Computed values

At the DFT-LDA level, the point defect Pb_Sr in infinite-layer SrCuO2 (substituted fraction x = 1/8) shows a density of electronic states g(E) within roughly 0.4 eV on either side of the Fermi level of 0.288 states/eV per atom.

According to r2SCAN meta-GGA, Ti8CN3 in P-4m2, #115 has a density of electronic states g(E) within roughly 0.4 eV on either side of the Fermi level of 0.484 states/eV per atom.

According to GFN1-xTB (tight binding), Pt4CuSe8 in R-3m has a density of electronic states g(E) within roughly 0.4 eV on either side of the Fermi level of 0.371 states/eV per atom.

According to optB88-vdW, PdSeS in P3m1, #156 has a density of electronic states g(E) within roughly 0.4 eV on either side of the Fermi level of 0.370 states/eV per atom.

According to r²SCAN+SOC, gamma-Nb5Si3 has a density of electronic states g(E) within roughly 0.4 eV on either side of the Fermi level of 0.649 states/eV per atom.

According to r²SCAN+rVV10, the point defect Co_Ni (11-fold site) in VNi in Pnma, #62 (substituted fraction x = 1/16) has a density of electronic states g(E) within roughly 0.4 eV on either side of the Fermi level of 0.941 states/eV per atom.

At the HSE06 hybrid DFT level, the point defect O_N in La3AlN in R-3m, #166 (substituted fraction x = 1/7) shows a density of electronic states g(E) within roughly 0.4 eV on either side of the Fermi level of 0.392 states/eV per atom.

According to DFT (PBEsol), a neutral O interstitial in Sc2ZrGa9 in P4/mmm (24-atom cell) has a density of electronic states g(E) within roughly 0.4 eV on either side of the Fermi level of 0.372 states/eV per atom.

According to r2SCAN meta-GGA, Ta2RuCo2Ni3 in Amm2, #38 has a density of electronic states g(E) within roughly 0.4 eV on either side of the Fermi level of 0.434 states/eV per atom, a spin polarization ratio near the Fermi energy of -54.43 %, a Hill-averaged shear modulus GH of 122.5 GPa, a Young's modulus (Voigt–Reuss–Hill average) of 314.3 GPa, a highest spin moment of any atom of 1.234 μ_B and a formation energy referenced to the Cmmm phases of Ta2RuCo5 and Ta2RuNi5 of -28.26 meV per atom.

At the r²SCAN+rVV10 level, TaRu5Al4 in P4/mmm, #123 shows a density of electronic states g(E) within roughly 0.4 eV on either side of the Fermi level of 0.505 states/eV per atom.

At the HSE06 hybrid DFT level, a neutral vanadium self-interstitial in RbMnVBr6 in P312, #149 (27-atom supercell) (remark: doubtful: the run may have ended in a false, metastable or unconverged electronic or spin state) shows a density of electronic states g(E) within roughly 0.4 eV on either side of the Fermi level of 0.151 states/eV per atom.

According to DFT-LDA, the point defect Pb_Zn in ZnV2O4 in I41/amd, #141 (substituted fraction x = 1/4) (remark: not the ground state) has a density of electronic states g(E) within roughly 0.4 eV on either side of the Fermi level of 0.686 states/eV per atom, a spin polarization ratio near the Fermi energy of 51.89 %, a net spin magnetic moment per cell of 13.47 μ_B and a highest spin moment of any atom of 1.758 μ_B.

According to DFT (PBEsol), ZrW6B7 in C2/c, #15 (far configuration) has a density of electronic states g(E) within roughly 0.4 eV on either side of the Fermi level of 0.356 states/eV per atom.

According to r²SCAN+SOC, the point defect C_i[0] in NbW3Mo2C3 in P3m1, #156 (36-atom supercell) has a density of electronic states g(E) within roughly 0.4 eV on either side of the Fermi level of 0.442 states/eV per atom.

According to r2SCAN meta-GGA, Co substituting for Ir in MnIrPtGa in I-4m2 (1 in 8) has a density of electronic states g(E) within roughly 0.4 eV on either side of the Fermi level of 0.270 states/eV per atom, a spin polarization ratio near the Fermi energy of -8.29 %, a net spin magnetic moment per cell of 0.545 μ_B and a highest spin moment of any atom of 3.960 μ_B.

At the BEEF-vdW level, ordered LaPd2As1.5P0.5 in P-4m2, #115 shows a density of electronic states g(E) within roughly 0.4 eV on either side of the Fermi level of 0.404 states/eV per atom.

At the r2SCAN meta-GGA level, CaRuPtSi2 in I-4m2, #119 shows a density of electronic states g(E) within roughly 0.4 eV on either side of the Fermi level of 0.319 states/eV per atom.

According to r2SCAN meta-GGA, the point defect V_Cu[0] in MgCuIn4 in I4/mcm, #140 (24-atom supercell) has a density of electronic states g(E) within roughly 0.4 eV on either side of the Fermi level of 0.330 states/eV per atom.

According to r²SCAN+rVV10, Zn substituting for Pt in WRhPtNi in I-4m2 (1 in 8) has a density of electronic states g(E) within roughly 0.4 eV on either side of the Fermi level of 0.646 states/eV per atom.

At the r2SCAN meta-GGA level, the point defect V_Ti[0] (site 1 of 2) in ordered Zr0.2Ti0.8Fe in P4/mmm, #123 (40-atom supercell) shows a density of electronic states g(E) within roughly 0.4 eV on either side of the Fermi level of 0.411 states/eV per atom.

According to HSE06 hybrid DFT, the point defect Ga_Pt in Cu3Au-type CrPt3 (substituted fraction x = 1/24) has a density of electronic states g(E) within roughly 0.4 eV on either side of the Fermi level of 0.552 states/eV per atom, a spin polarization ratio near the Fermi energy of 23.05 %, a net spin magnetic moment per cell of 26.03 μ_B and a highest spin moment of any atom of 3.488 μ_B.

According to r²SCAN+SOC, the point defect V_Zr[0] in ScHf2ZrN4 in P2/m, #10 (32-atom supercell) has a density of electronic states g(E) within roughly 0.4 eV on either side of the Fermi level of 0.227 states/eV per atom.

According to DFT (PBEsol), the point defect V_Mg[0] (next to 2 In and 10 Mg) in Mg7In in C2/m, #12 (32-atom supercell) has a density of electronic states g(E) within roughly 0.4 eV on either side of the Fermi level of 0.432 states/eV per atom.

At the HSE12s level, the point defect In_Al (site 1 of 3) in orthorhombic MnAl6 (substituted fraction x = 1/24) shows a density of electronic states g(E) within roughly 0.4 eV on either side of the Fermi level of 0.232 states/eV per atom.